[DFT (r2SCAN)] carbon interstitial (C_i) in the vicinity of the SiO2–4H-SiC(11-20) interface, interface 1, 2.2 Å inside the a-SiO2, the +2 charge state binding to 1 O and 1 Si, the -2 state to 1 O and 2 Si (remark: one site in one model; includes a wider rearrangement of the stack; the same calculation in HSE06 missed its lab check): Fermi level above the 4H-SiC VBM at which charge states +1 and 0 have equal formation energy = 0.03 eV